DFT results

the gas-phase dissociation SbHMe2 → SbMe2 + H was studied in PBE0-D3(BJ)//ωB97X-D3(BJ) (remark: not checked against measurements), where its bond dissociation energy D_0 equals 2.71 eV.
the gas-phase dissociation AlCl3(NHMe2) → AlCl3 + HNMe2 was studied in CCSD(T)//ωB97X-D3(BJ) (remark: not checked against measurements), where its bond dissociation energy D_0 equals 1.89 eV.
Within r2SCAN-D4//ωB97X-D3(BJ), the gas-phase dissociation Hdmamp → (CH3)2NCHC(CH3)2OH + H (parent molecule: 1-dimethylamino-2-methyl-2-propanol) (remark: not checked against measurements) is found to have a bond dissociation energy D_0 of 3.68 eV.
the dissociation of AlH$_{2}$(OH$_{2}$) into AlH(OH$_{2}$) and H in the gas phase was studied in r2SCAN-D4//ωB97X-D3(BJ) (remark: not checked against measurements; a structure keeps a stray imaginary mode), where its bond dissociation energy D_0 equals 2.54 eV.
the gas-phase dissociation SnMe2 → SnMe + CH3 was studied in CCSD(T)//ωB97X-D3(BJ) (remark: not checked against measurements), where its bond dissociation energy D_0 equals 2.36 eV.
Within B2GP-PLYP-D3(BJ)//ωB97X-D3(BJ), the gas-phase dissociation MgMe(OH) → MgMe + OH (remark: not checked against measurements) is found to have a bond dissociation energy D_0 of 4.72 eV.
Within r2SCAN-D4//ωB97X-D3(BJ), the gas-phase dissociation TiCl(OMe) → Ti(OMe) + Cl (remark: not checked against measurements; a ground state's spin is unsure) is found to have a bond dissociation energy D_0 of 5.30 eV.
the gas-phase dissociation RhMeF → RhMe + F was studied in r2SCAN-D4//ωB97X-D3(BJ) (remark: not checked against measurements; a ground state's spin is unsure), where its bond dissociation energy D_0 equals 3.99 eV.